Simulation summary

Hf2Se3 (space group No. 11), (010) slab, 7.3 Å film by DFT (PBEsol) => calculated energy gap 0.00 eV
Na3Ba3AsSb2 (space group P-62m), (10-10) surface, 7.2 Å film by DFT (r2SCAN) => E_vac − E_CBM 2.34 eV
magnesium monosulfide (space group No. 59), Ca_Mg defect (site 2 of 2), 1 in 24 by PET-OMat-S (machine-learned potential) => substitutional energy -0.79 eV
Ir4As4TeSe3 (space group R3) by HLE16 => extinction coefficient at 193 nm 1.970, orientationally averaged refractive index in the long-wavelength limit 4.466